MgPbTi2O6 (space group Pmm2) was studied in r²SCAN (remark: doubtful), where its CBM effective mass equals 1.01 m₀.
Cs2CdSnBr6 (space group Fm-3m) (in the Cs2CdSnCl6 lattice) was studied in r²SCANh, where its calculated energy band gap equals 1.7 eV.